{"formula": "NaBTiO4", "sg": "#82", "xc": "EV93", "remark": "doubtful", "hole conductivity effective mass (directional harmonic mean) [m_0]": 3.423}
{"formula": "Zr2Ir2BiSb", "sg": "#115", "xc": "SCAN+rVV10", "hole conductivity effective mass (directional harmonic mean) [m_0]": 0.274}
{"formula": "PdCu4As", "sg": "#216", "xc": "r²SCAN", "electronic DOS in a window of about ±0.2 eV centered on the Fermi energy [states/eV per atom]": 0.413}
{"formula": "La2GaGe3", "sg": "#5", "xc": "HSE", "atomic volume [Å3/atom]": 23.6}